Computed values

formula  space group  functional  formation energy per atom [eV per atom]
monoclinic Co3Ni3Sn4S4  Cm  DFT (PBEsol)  -0.4
tetragonal BaSrS3  I41md  PET-OMat-S+D3(BJ) (machine-learned potential)  -1.8